First-principles data

orthorhombic Mg3Y6Cu2Ni [Cmmm, No. 65] | WC (remark: doubtful: it includes the strain energy of another functional's geometry) | mixing enthalpy with respect to P4/mmm MgY2Cu and P4/mmm MgY2Ni: -4.399 meV per atom